First-principles data

r2SCAN meta-GGA run on La₃Mn₂N₆ (I4/mmm) finished: modulus of rigidity (G) = 78 GPa, modulus of elasticity = 201 GPa
r2SCAN+U+rVV10 run on Ni3SnO5 (P3) finished: volume = 10.3 Å³/atom